Ca₃Au₉Sn₂ in C2/m, zirconium on the calcium site (18-fold site), sublattice concentration 1/6
functional: DFT-PBEsol
remark: doubtful
substitutional energy: 0.68 eV

AsS in P2₁2₁2₁, selenium on the sulfur site (site 1 of 2), sublattice concentration 1/16
functional: TM
remark: doubtful: it includes the strain energy of another functional's geometry
substitutional energy: 0.17 eV

Sn₄Ge₂S₃Te₃ in Pm, arsenic on the tellurium site (next to 6 Sn), sublattice concentration 1/6
functional: DFT (LDA)
remark: doubtful: it includes the strain energy of another functional's geometry
substitutional energy: 0.13 eV

In₂Bi₂Te₅ in P3̄m1, lead on the indium site, sublattice concentration 1/8
functional: rVV10
substitutional energy: -0.12 eV

Mg₆InAl in P4/mmm, manganese on the magnesium site (next to 4 In and 8 Mg), sublattice concentration 1/24
functional: PET-OMat-S (machine-learned potential)
substitutional energy: 0.66 eV

Au₃Cu₁₃ in Amm2, platinum on the gold site (next to 2 Au and 10 Cu), sublattice concentration 1/6
functional: BEEF-vdW
remark: doubtful: it includes the strain energy of another functional's geometry
substitutional energy: -0.47 eV

Sc₅Hf₃N₈ in R3̄m, boron on the nitrogen site (next to 3 Hf and 3 Sc), sublattice concentration 1/16
functional: TM
remark: doubtful: it includes the strain energy of another functional's geometry
substitutional energy: 3.49 eV

TiPd2 in I4/mmm, Cu substituting for Ti, 1 in 9
functional: PET-OMAD-S (machine-learned potential)
substitutional energy: 1.59 eV

PtS in P42/m, Cu substituting for Pt (site 2 of 3), 1 in 16
functional: r2SCAN+rVV10
substitutional energy: 0.74 eV

Sc₃FeC₃ in Cmcm, osmium on the iron site, sublattice concentration 1/4
functional: PET-OMat-S (machine-learned potential)
substitutional energy: -0.28 eV

Sc4HfN4 in I4/m, Zr substituting for Hf, 1 in 4
functional: PET-OMat-S (machine-learned potential)
substitutional energy: 0.05 eV

SrAg₂Al₅ in Immm, gold on the silver site, sublattice concentration 1/8
functional: DFT (r2SCAN)
substitutional energy: -1.16 eV

HfZrTi2N4 in P4/mmm, Ge substituting for Ti, 1 in 8
functional: MS2
remark: doubtful: it includes the strain energy of another functional's geometry
substitutional energy: 5.05 eV

V₅S₄ in I4/m, lithium on the vanadium site (7-fold site), sublattice concentration 1/15
functional: hybrid DFT (HSE06)
remark: doubtful: it includes the strain energy of another functional's geometry
substitutional energy: 0.07 eV

Ga₅Al₂As₆Sb in R3m, tin on the aluminum site (next to 4 As), sublattice concentration 1/6
functional: BEEF-vdW
remark: doubtful: it includes the strain energy of another functional's geometry
substitutional energy: 1.37 eV

CoOsF₆ in R3̄, chromium on the cobalt site, sublattice concentration 1/4
functional: r2SCAN+rVV10
remark: doubtful: the run may have ended in a false, metastable or unconverged electronic or spin state
substitutional energy: -2.45 eV

PdTl₂F₆ in Fm3̄m, germanium on the thallium site, sublattice concentration 1/8
functional: DFT (LDA)
remark: doubtful: it includes the strain energy of another functional's geometry
substitutional energy: 0.74 eV

HfZr₄NbN₆ in P3m1, hydrogen on the nitrogen site (site 6 of 6), sublattice concentration 1/18
functional: MACE-MPA-0 (machine-learned potential)
substitutional energy: 1.33 eV

Hf₂Sn₂S₃Se₅ in P3m1, arsenic on the selenium site (site 3 of 5), sublattice concentration 1/15
functional: MACE-MPA-0+D3(BJ) (machine-learned potential)
substitutional energy: 1.83 eV

MgCdZn₂O₄ in I4̄, phosphorus on the oxygen site, sublattice concentration 1/16
functional: r2SCAN+D3(BJ)-ATM
remark: doubtful: it includes the strain energy of another functional's geometry
substitutional energy: 5.17 eV

In₂GaTe₂Se in C2, sulfur on the selenium site, sublattice concentration 1/5
functional: r2SCAN+D3(BJ)-ATM+SOC
remark: doubtful: it includes the strain energy of another functional's geometry
substitutional energy: -0.02 eV

Ca2Pt3InGa4 in C222, Ge substituting for Ga (site 1 of 3), 1 in 12
functional: DFT (r2SCAN)
substitutional energy: 0.34 eV

Ba₂Cd₂As₃ in C2/m, aluminum on the cadmium site (site 2 of 2), sublattice concentration 1/12
functional: AM05
remark: doubtful: it includes the strain energy of another functional's geometry
substitutional energy: 0.12 eV

LaAl₃Si in I4mm, indium on the aluminum site (5-fold site), sublattice concentration 1/15
functional: hybrid DFT (HSE06)
remark: doubtful: it includes the strain energy of another functional's geometry
substitutional energy: 0.43 eV